Within r2SCAN+U, V2O5 (space group C2/m) (temperature: 300) is found to have a c-axis lattice thermal conductivity at room temperature from the Boltzmann transport equation with r2SCAN+U of 1.11 W/m-K. In experiments on V2O5 (Pmmn), the thermal conductivity is 4.4 W/(m K) (298 K).
Within r2SCAN+U, Ba3Cu26O16 (barium copper oxide) (space group R32, #155) (temperature: 300) is found to have a c-axis lattice thermal conductivity at room temperature from the Boltzmann transport equation with r2SCAN+U of 0.75 W/m-K.